DFT results

formula; space group; case; method; result
W3MoSe6Te2; Pmm2; +6.75% shear strain between [010] and [001]; r2SCAN+D3(BJ); "average nearest-neighbor distance 2.559 Å; shortest bond length from Se to its first coordination sphere 2.518 Å; maximum first-shell bond length around selenium 2.549 Å"
AuNiSn4; P4/mmm; cell parameters taken from NiAuIn4; r2SCAN meta-GGA; "average nearest-neighbor distance 2.714 Å; ⟨dNN⟩ (Sn site, 9-fold coordination) 2.960 Å"